DFT results

DFT (r2SCAN) run on MoNbRe2 (space group C2/m) finished: atomic volume = 15.7 Å3/atom
rigid-ion Morse (force field) run on ordered Si0.5Ge0.5O2 (space group Pmn21, no. 31) finished: atomic volume = 8.9 Å3/atom
PET-MAD-S 1.6 (machine-learned potential) run on InAlAsSb (space group Pmm2, no. 25) finished: atomic volume = 28.7 Å3/atom
DFT (PBEsol) run on KLaZr2O6 (space group Pmm2, no. 25) finished: atomic volume = 13.9 Å3/atom
PBE+D3(BJ) run on Si4CGe3 (space group Amm2, no. 38), +0.8% uniaxial strain along [010] finished: atomic volume = 18.4 Å3/atom
DFT (PBEsol) run on AgIn5Te8 (space group C2) finished: atomic volume = 34.2 Å3/atom
DFT (LDA) run on Os4GeSi3 (space group R3) finished: atomic volume = 13.4 Å3/atom
DFT (PBE) run on LiCuAg6O4 (space group C2, no. 5), -1% biaxial strain in the (010) plane (remark: doubtful: the cells may differ in a second way, such as a distortion that only some of them made, so their differences needn't come from the stated change) finished: atomic volume = 14.8 Å3/atom
DFT (r2SCAN) run on Mg3Cd2Zn3Te8 (space group Cmm2, no. 35) finished: atomic volume = 32.1 Å3/atom
GFN1-xTB (tight binding) run on GeSi11 (space group Cm, no. 8), -1.6% biaxial strain in the (001) plane finished: atomic volume = 21.8 Å3/atom
DFT (r2SCAN) run on BeSc2P2S (space group P-6m2, no. 187) finished: atomic volume = 21.3 Å3/atom
DFT (PBEsol) run on SnS2 (tin disulfide) (space group P6222, no. 180) finished: atomic volume = 36.3 Å3/atom
DFT (PBEsol) run on MgGa2SiO6 (space group P-6m2), at 4.5 GPa finished: atomic volume = 9.8 Å3/atom
PET-MAD-S 1.6 (machine-learned potential) run on Na4Ag2SbAs (space group Amm2, no. 38) finished: atomic volume = 24.4 Å3/atom
DFT (PBEsol) run on GaB3As2Sb2 (space group P3m1, no. 156), +0.8% uniaxial strain along [0001] finished: atomic volume = 18.0 Å3/atom
PET-MAD-S 1.6 (machine-learned potential) run on InBAsSb (space group Pm) finished: atomic volume = 22.9 Å3/atom